[HSE06, with the vacuum from r2SCAN+rVV10] (0001) Bi2Zn5Si4F36 surface (P-3, no. 147): IP (HSE06) = 11.90 eV, depth of the HSE06 conduction band edge below the vacuum level at the most stable surface = 7.03 eV